Computed values

With r²SCAN, we obtain for Ba4BiSc2O6 [I4/mmm] a magnetic moment of 0.00 Bohr magnetons per atom.
Calculations on BaBiSbO6 [No. 149] with r²SCAN yield a K0 of 86 GPa.
Calculations on Bi2O3 [No. 137] with r²SCAN yield a D_calc of 9.06 g/cm^3 and a cohesive energy of the solid of 3.86 eV atom⁻¹. When Bi2O3 (P21/c) is measured, the cohesive energy is 3.61 eV per atom (heats of formation). When Bi2O3 (α (bismite), P21/c) is measured, the density is 9.371 g/cm³ (298 K, X-ray density).
With r²SCAN, we obtain for pyrite-type MgSe2 [Pa-3] a D_calc of 4.48 g/cm^3, a formation energy ΔEcp relative to the most competing phases of -11 meV atom⁻¹ and a cohesive energy of the solid of 3.25 eV atom⁻¹.